{"formula": "HfMo3N4", "sg": "P-3m1, No. 164", "case": "-3% (0001) biaxial strain", "xc": "SevenNet-0 (machine-learned potential)", "energy difference ΔE with respect to the unstrained lattice [meV per atom]": 32.05, "mean biaxial stress (tension positive) [GPa]": -17.61}
{"formula": "α-CsCl", "case": "+0.5% (111) biaxial strain", "xc": "revPBE+D3", "energy difference ΔE with respect to the unstrained lattice [meV per atom]": 0.216, "mean biaxial stress (tension positive) [GPa]": 0.174}
{"formula": "hexagonal CdTe", "case": "-1% uniaxial strain parallel to [0001]", "xc": "bond-order (force field)", "energy difference ΔE with respect to the unstrained lattice [meV per atom]": 0.547, "tension-positive uniaxial stress [GPa]": -0.511}
{"formula": "SnGeSe2", "sg": "R-3m", "case": "+0.75% uniaxial strain along [1-100]", "xc": "GGA-PBE", "energy difference ΔE with respect to the unstrained lattice [meV per atom]": 0.282, "tension-positive uniaxial stress [GPa]": 0.522}
{"formula": "LaLuO3", "sg": "P3m1", "case": "+2% biaxial strain in the (0001) plane, other dimensions held", "xc": "GGA-PBEsol", "energy difference ΔE with respect to the unstrained lattice [meV per atom]": 12.08, "mean biaxial stress (tension positive) [GPa]": 6.833}
{"formula": "SnGe2SiO8", "sg": "P-1, No. 2", "case": "-1% (001) biaxial strain", "xc": "rigid-ion Morse (force field)", "energy difference ΔE with respect to the unstrained lattice [meV per atom]": 3.052, "mean biaxial stress (tension positive) [GPa]": -5.143}
{"formula": "AlPO4", "sg": "P21", "case": "+3% biaxial strain in the (010) plane", "xc": "DFT-LDA", "energy difference ΔE with respect to the unstrained lattice [meV per atom]": 4.014, "mean biaxial stress (tension positive) [GPa]": 1.579}
{"formula": "ZrSi2N4", "sg": "R3m", "case": "+1.2% biaxial strain in the (0001) plane", "xc": "PET-OMat-S (machine-learned potential)", "energy difference ΔE with respect to the unstrained lattice [meV per atom]": 4.264, "mean biaxial stress (tension positive) [GPa]": 5.232}
{"formula": "TaRu3", "sg": "Pm-3m", "case": "+1.5% uniaxial strain along [110]", "xc": "DFT-LDA", "remark": "doubtful: the k-mesh, or the interpolation on it, may be too coarse", "energy difference ΔE with respect to the unstrained lattice [meV per atom]": 3.474, "tension-positive uniaxial stress [GPa]": 5.726}
{"formula": "GaN", "case": "+0.5% (0001) biaxial strain", "xc": "PET-OMAD-S (machine-learned potential)", "energy difference ΔE with respect to the unstrained lattice [meV per atom]": 0.743, "mean biaxial stress (tension positive) [GPa]": 2.065}
{"formula": "beta-Si3N4", "case": "+2.4% (0001) biaxial strain", "xc": "MACE-MPA-0+D3(BJ) (machine-learned potential)", "energy difference ΔE with respect to the unstrained lattice [meV per atom]": 19.92, "mean biaxial stress (tension positive) [GPa]": 12.36}
{"formula": "MgCdZn2S4", "sg": "Pm, No. 6", "case": "-1.5% (001) biaxial strain", "xc": "PET-MAD-S 1.6 (machine-learned potential)", "energy difference ΔE with respect to the unstrained lattice [meV per atom]": 3.280, "mean biaxial stress (tension positive) [GPa]": -1.622}